crystal & case & method & remark & result \\
\hline
Si-Ge bond breaking by HF$_{2}$⁻(aq) in SiGe modeled as a SiH(GeH$_{3}$)F-GeH$_{3}$ cluster & associative attack at 1 molar etchant, with 3 more water molecules included explicitly & LC-ωPBE-D3(BJ)/SMD//B3LYP-D4 & this method missed its lab check & Gibbs energy of the reactant complex relative to the separated reactants (25 °C) 25.7 kJ/mol; Gibbs energy of the first intermediate relative to the separated reactants (adduct, 25 °C) 20.4 kJ/mol; Gibbs energy of the second intermediate relative to the separated reactants (with the bond broken and a new group on the center, 25 °C) 68.4 kJ/mol; Gibbs energy of the third transition state relative to the separated reactants (Si-F forms and H transfer, 25 °C) 69.0 kJ/mol; Gibbs energy of the third intermediate relative to the separated reactants (with the bond broken and a new group on the center, 25 °C) 58.8 kJ/mol; Gibbs energy of the fourth transition state relative to the separated reactants (2 H transfers, 25 °C) 56.6 kJ/mol \\
cleavage of the Ga–O bond of Ga(OH)$_{2}$(H$_{2}$O)–OSi(OH)$_{3}$, a molecular model of gallium silicate, by HF together with H$_{3}$O⁺ in water & pathway with the new ligand coordinating to the metal first, 3 additional explicit waters, preformed etchant complex at 1 mol/L & ωB97M-V/C-PCM//B3LYP-D4 & this method missed its lab check; includes the metal's uptake of water; the metal may hold too few waters; forms with a further bridge, which can be much lower, were left out & Gibbs energy of the reactant complex relative to the separated reactants (25 °C) -27.2 kJ/mol; Gibbs energy of the first transition state relative to the separated reactants (Ga-F forms and H transfer, 25 °C) -11.5 kJ/mol; Gibbs energy of the first intermediate relative to the separated reactants (with the bond whole and a new group other than water on the metal, 25 °C) -69.0 kJ/mol; Gibbs energy of the second transition state relative to the separated reactants (H transfer, 25 °C) -20.6 kJ/mol; Gibbs energy of the second intermediate relative to the separated reactants (with the bond whole and a new group other than water on the metal, 25 °C) -36.9 kJ/mol; Gibbs energy of the third transition state relative to the separated reactants (Ga-O breaks, 25 °C) -32.5 kJ/mol \\
the aqueous cleavage of the Si-N bond of Si(NH2)(OH)2-N(SiH3)2 (a cluster model of silicon nitride) by water (helped by H3PO4) & 3 further explicit waters, etchant at 1 mol/L, associative path & ωB97M-V/C-PCM//B3LYP-D4 & this method missed its lab check & Gibbs energy of the reactant complex relative to the separated reactants (25 °C) -4.8 kJ/mol; Gibbs energy of the first transition state relative to the separated reactants (Si-O forms, 25 °C) 26.5 kJ/mol; Gibbs energy of the first intermediate relative to the separated reactants (adduct, 25 °C) 13.6 kJ/mol; Gibbs energy of the second intermediate relative to the separated reactants (adduct, 25 °C) 6.0 kJ/mol; Gibbs energy of the third transition state relative to the separated reactants (H transfer, 25 °C) 10.0 kJ/mol; Gibbs energy of the third intermediate relative to the separated reactants (adduct, 25 °C) -3.1 kJ/mol \\
aqueous cleavage of the Si-O bond of Si(CH2Cl)(OH)2-OSiH3 (a cluster model of a low-k film or a silane's monolayer) by F⁻ & associative attack at 1 molar etchant, with 3 more water molecules included explicitly & ωB97M-V/SMD//B3LYP-D4 & this method missed its lab check & Gibbs energy of the reactant complex relative to the separated reactants (25 °C) 13.5 kJ/mol; Gibbs energy of the first transition state relative to the separated reactants (Si-F forms, 25 °C) 38.2 kJ/mol; Gibbs energy of the intermediate relative to the separated reactants (adduct, 25 °C) 29.4 kJ/mol; Gibbs energy of the second transition state relative to the separated reactants (Si-O breaks, 25 °C) 61.9 kJ/mol; Gibbs energy of the product complex relative to the separated reactants (25 °C) 35.7 kJ/mol \\
wet chemical oxidation of the Ge-Si bond in SiGe (cluster model GeH(OH)$_{2}$-SiH$_{3}$) by aqueous H$_{2}$O$_{2}$ & stepwise oxidative pathway, 1 M etchant, 3 added explicit waters & r²SCAN-D4/SMD//B3LYP-D4 & this method missed its lab check & Gibbs energy of the reactant complex relative to the separated reactants (25 °C) 11.6 kJ/mol; Gibbs energy of the first intermediate relative to the separated reactants (with the bond whole, 25 °C) 63.2 kJ/mol; Gibbs energy of the second transition state relative to the separated reactants (Ge-Si breaks and H transfer, 25 °C) 71.3 kJ/mol; Gibbs energy of the second intermediate relative to the separated reactants (with the bond broken and nothing in its place, 25 °C) 31.1 kJ/mol; Gibbs energy of the third intermediate relative to the separated reactants (with the bond broken and nothing in its place, 25 °C) 41.3 kJ/mol; Gibbs energy of the fourth transition state relative to the separated reactants (Si-O breaks and 3 H transfers, 25 °C) 55.7 kJ/mol \\
the aqueous cleavage of the Ge-F bond of Ge(OH)3-F by OH⁻ & 3 further explicit waters, etchant at 1 mol/L, associative path & ωB97M-V/SMD//B3LYP-D4 & this method missed its lab check & Gibbs energy of the reactant complex relative to the separated reactants (25 °C) -18.2 kJ/mol; Gibbs energy of the first transition state relative to the separated reactants (Ge-O forms and 2 H transfers, 25 °C) 7.4 kJ/mol; Gibbs energy of the intermediate relative to the separated reactants (adduct, 25 °C) -53.7 kJ/mol; Gibbs energy of the second transition state relative to the separated reactants (Ge-F breaks, 25 °C) -34.1 kJ/mol; Gibbs energy of the product complex relative to the separated reactants (25 °C) -47.2 kJ/mol \\
aqueous cleavage of the Ge-O bond of GeH2(GeH3)-OH (a cluster model of germanium) by H2O2 (keeping its O-O bond) & associative attack at 1 molar etchant, with 3 more water molecules included explicitly & r²SCAN-D4/SMD//B3LYP-D4 & this method missed its lab check & Gibbs energy of the reactant complex relative to the separated reactants (25 °C) 13.9 kJ/mol; Gibbs energy of the intermediate relative to the separated reactants (adduct, 25 °C) 78.5 kJ/mol; Gibbs energy of the product complex relative to the separated reactants (25 °C) 13.5 kJ/mol \\
neutral aqueous hydrolysis of In(OH)$_{2}$(H$_{2}$O)–AsH$_{2}$ (a cluster mimicking InAs) at the In–As bond & 3 extra explicit H2O, pure water, hydrolysis reaction & r²SCAN-D4/SMD//B3LYP-D4 & this method missed its lab check; includes the metal's uptake of water; the metal may hold too few waters & Gibbs energy of the reactant complex relative to the separated reactants (25 °C) -13.2 kJ/mol; Gibbs energy of the first transition state relative to the separated reactants (H transfer, 25 °C) 75.3 kJ/mol; Gibbs energy of the intermediate relative to the separated reactants (with the bond whole and no new group other than water on the metal, 25 °C) 33.1 kJ/mol; Gibbs energy of the second transition state relative to the separated reactants (In-As breaks, 25 °C) 48.7 kJ/mol; Gibbs energy of the product complex relative to the separated reactants (25 °C) 41.5 kJ/mol \\